NiRuSi4 (space group P4/mmm) by PBEsol => crystal density 5.430 g/cm³, average nearest-neighbour interatomic distance 2.354 Å, average bond length from Ni to its 8 closest atoms 2.339 Å, average bond length from Ru to its 8 closest atoms 2.428 Å
rock salt titanium monocarbide (space group Fm-3m), neutral missing Ti atom (V_Ti), 32-atom supercell, Ti-rich conditions by PW91 (remark: doubtful: it includes the strain energy of another functional's geometry) => defect formation energy 8.70 eV
Ni2GeSi (space group Pmm2), (110) surface, 6.8 Å film by PBEsol => electron work function 4.78 eV
Ba3LaAs2 (space group C2/m), Cd replacing As (Cd_As), 1 in every 10 substituted by PBEsol => lattice parameter along the a axis 6.854 Å, b 17.50 Å, lattice constant c 4.691 Å, average distance from the impurity site to the 9 nearest atoms 3.505 Å, ΔV/V (per-atom volumes) 2.149 %
ordered Ge0.5Sn0.5Hf2N4 (space group Pm) by HSE06 (remark: doubtful: it includes the strain energy of another functional's geometry) => energy relative to the composition-weighted average of GeSn5N8 and GeHf5N8 in their Pm forms 3.200 meV/atom
SnS (space group Pnma), (110) surface, 5.6 Å film by WC => valence band maximum below the vacuum level 5.03 eV; vs experiment: SnS (Pnma): ionisation energy = 4.71 eV (single crystal, 300 K, XPS)
SrSnS3(010) (space group Pnma), 3.9 Å thick layer by PBEsol => surface energy per unit area 0.29 J/m^2
B2 RhAl (space group Pm-3m), (110) surface, 10.6 Å film by PBE => average nearest-neighbour interatomic distance 2.562 Å, separation of the film's two opposite outermost atomic planes 8.671 Å, shortest nearest-neighbor distance 2.516 Å
InAl2N3(110) (space group Cmc21), 14.7 Å thick layer by r²SCAN => valence band maximum below the vacuum level 5.53 eV
ordered As2S1.5Se1.5, neutral missing Se atom (V_Se) (site 3 of 3) in a sheet, relative to the pure elements, supercell of 30 atoms by PBE+D3(BJ) => defect formation energy 1.29 eV
CoAg(11-20) (space group P-6m2), 9.3 Å thick layer by PBEsol => surface energy per unit area 1.20 J/m^2
Bi2SeTe2 (space group R3m) by HSE06 => calculated bandgap energy 0.72 eV; vs experiment: Bi2SeTe2 (R-3m): band gap = 0.3 eV